Computed values

Within PET-OMat-S (machine-learned potential), monoclinic Hf2ZrVMn2Si4 [Cm, monoclinic] is found to have an E_f of -0.63 eV/atom. Within r2SCAN+SOC, Al substituting for Ga in Zr5Ga3 [P63/mcm] (16.7% Al) is found to have a mean density of states in a window of roughly ±0.4 eV centred on E_F of 0.897 states/eV per atom. Within SOGGA11-X, a neutral O interstitial in Ga2MnWO8 [Cmmm] (24-atom cell) is found to have a theoretical largest spacing between adjacent energy levels near the Fermi level of 4.312 eV, a theoretical occupied-unoccupied gap of 4.312 eV, a total spin magnetic moment of the cell of 6 Bohr magnetons and a largest local magnetic moment (spin contribution) of 3.002 Bohr magnetons. Substitutional lead on the silver site (Pb_Ag) (next to 1 Ag, 1 In and 7 La) in triclinic La3Ag3In [P-1, triclinic] (on 1 of 12 sublattice sites) was studied in SevenNet-0 (machine-learned potential), where its ΔE_sub equals -0.77 eV. Within r2SCAN meta-GGA, orthorhombic Mn2PtCu [F222, orthorhombic] (remark: not the ground state) is found to have a mean density of states in a window of roughly ±0.4 eV centred on E_F of 0.422 states/eV per atom, a spin polarization near E_F of -31.02 %, a Voigt–Reuss–Hill shear modulus of 56.66 GPa, an isotropic Young's modulus in the Voigt–Reuss–Hill (VRH) scheme of 149.9 GPa, a largest local magnetic moment (spin contribution) of 4.067 Bohr magnetons and a VRH Poisson's ratio of 0.323. Substitutional sulfur on the bromine site (S_Br) in rock-salt RbBr [Fm-3m, cubic] (on 1 of 16 sublattice sites) was studied in vdW-DF-cx, where its total spin magnetic moment of the cell equals 1 Bohr magnetons and its largest local magnetic moment (spin contribution) equals 0.851 Bohr magnetons. rhombohedral TaRhCuNi3 [R3m, rhombohedral] was studied in MACE-MPA-0 (machine-learned potential), where its volume per atom equals 12.5 Å3/atom. Within r2SCAN meta-GGA, the (11-20) facet of rhombohedral PtPdSi4 [R-3m, rhombohedral] (6.1 Å thick film) is found to have a surface energy γ of 1.07 J/m^2. Within DFT-LDA, I substituting for S (6-fold site) in Nb6SnS8 [P-3] (1 in 16) (remark: doubtful: it includes the strain energy of another functional's geometry) is found to have a ΔE_sub of 3.54 eV. Within revTPSS, a neutral Ca-on-Sb antisite in CaSb [P63/mmc] (32-atom cell, Sb-rich) (remark: doubtful: it includes the strain energy of another functional's geometry) is found to have an E_form of 2.65 eV. The (100) facet of tetragonal TaB2 [I4_1/amd, tetragonal] (9.5 Å thick film) was studied in r2SCAN meta-GGA, where its mean nearest-neighbor separation equals 1.974 Å, its distance between the top and bottom atomic planes of the slab equals 8.058 Å and its minimum interatomic distance equals 1.757 Å. Within DFT (PBEsol), substitutional tellurium on the arsenic site (Te_As) (next to 1 Al and 3 Ga) in tetragonal ordered Ga0.625Al0.375As [P-4m2, tetragonal] (on 1 of 32 sublattice sites) (remark: doubtful) is found to have a ΔE_sub of 0.73 eV.